Computed values

At the TASK level, interstitial H near the interface of SiO2 on the polar faces of 4H-SiC (4.6 Å into the 4H-SiC from interface 1, the Si face, (0001), of 4H-SiC against SiO2, bonded to 1 C + 1 Si at charge +1, bonded to 3 Si at charge -1) (remark: one site in one model; a metastable level in HSE06; the same calculation in HSE06 missed its lab check) shows an E_t − E_v (+1/0), 4H-SiC of 2.05 eV.